DFT results

formation of I* and Si* from SiI* on a CoSi(100) slab whose termination exposes both Co and Si atoms | harmonic transition-state theory on optB88-vdW//rev-vdW-DF2 (remark: the same calculation in rev-vdW-DF2 missed its lab check on barriers) | log10 of the forward rate constant in s⁻¹ (200 °C): 10.6 | log10 of the forward rate constant in s⁻¹ (300 °C): 10.9 | log10 of the forward rate constant in s⁻¹ (400 °C): 11.1 | log10 of the backward rate constant in s⁻¹ (300 °C, per site at unit coverages): 12.1
I loss from SiI$_2$CH$_3$* to give SiICH$_3$* and I* on the Si-terminated (210) facet of TiSi (axis convention b < c < a) | harmonic transition-state theory on RPBE//rev-vdW-DF2 | log10 of the forward rate constant in s⁻¹ (200 °C): 12.2 | log10 of the forward rate constant in s⁻¹ (300 °C): 12.3 | log10 of the forward rate constant in s⁻¹ (400 °C): 12.4 | log10 of the backward rate constant in s⁻¹ (300 °C, per site at unit coverages): 12.3